First-principles data

compound & symmetry & case & method & remark & total spin moment per cell [μB] & maximum site-projected spin moment [μB] \\
\hline
NbO₅Ta & C2 & N_O (site 2 of 6), 10% N-doped & TASK & - & 0.996 & 0.624 \\
CdNa₂O₄Pb & P2/m & Bi_Pb, 1 of 4 replaced & DFT (PBEsol) & doubtful & 0.161 & 0.030 \\